Task: estimate the DFT-r2SCAN result for the (001) Cu6Au3Si surface in #12.
Answer: workfunction 4.87 eV

Task: estimate the r2SCAN+rVV10 result for the (2-1-13) Na6Bi2O surface in #148.
Answer: E_surf 0.39 J m-2

Task: estimate the r2SCAN+rVV10 result for RbAsS6 in #7.
Answer: net magnetic moment μ 0.00 μB per atom

Q: What does DFT-r2SCAN give for HfAsN in #63?
A: The calculated band-gap energy is 0.00 eV.

Q: What does r2SCAN, against HSE06's band edges give for nitrogen replacing oxygen (N_O) in alpha-SrSiO3 in #15?
A: The donor ionisation energy (E_C − E_D) is 6.01 eV, the acceptor ionization energy ΔE_A from the valence band edge is 2.47 eV and the depth of the deepest N level is 2.47 eV.

Task: estimate the DFT-r2SCAN result for stannite Cu2ZnGeS4 in #121.
Answer: mass density 4.41 g/cm3, formation energy with respect to competing phases -1 meV per atom and cohesion energy 3.68 eV per atom
Experiment gives it a density of 4.354 g/cm³ (stannite, 300 K, X-ray).

Q: What does DFT-r2SCAN give for the (001) Hf2ZrN4 surface in #63?
A: The E_surf is 1.57 J m-2.

Task: estimate the DFT-r2SCAN result for the (110) Mg2CoGa2 surface in #139.
Answer: E_surf 0.85 J m-2

Task: estimate the the study of a defect (r2SCAN, against HSE06's band edges) result for Al on Si's site in Cu2CdSiTeSe3 in Cm.
Answer: defect formation energy for a midgap Fermi level, minimized over the allowed atomic chemical potentials 0.28 eV

Task: estimate the DFT-r2SCAN result for the (011) HfW2N4 surface in #58.
Answer: workfunction 3.93 eV

Task: estimate the DFT-PBEsol result for LaTa2Ru3 in P4/mmm.
Answer: net magnetic moment μ 0.00 μB per atom

Q: What does r2SCAN+rVV10 give for Ba5Sb4Te3 in #164?
A: The surface energy for the energetically favored orientation and termination is 0.38 J m-2 and the Φ (lowest-energy face, lowest-energy termination) is 3.57 eV.

Q: What does r2SCAN+rVV10 give for the (110) SrCaS2 surface in #123?
A: The E_vac − E_VBM is 4.84 eV.

Task: estimate the r2SCAN+U result for NiNb2O6 in #60 (remark: the magnetic order is undecided).
Answer: net magnetic moment μ 0.22 μB per atom

Task: estimate the DFT-HSE06 result for YGeTe3 in #12.
Answer: calculated direct band gap 1.77 eV and calculated E_g (with SOC) 1.11 eV

Q: What does DFT-r2SCAN give for CoNi4BiSb4 in #63?
A: The modulus of elasticity in shear is 55 GPa and the elastic modulus is 142 GPa.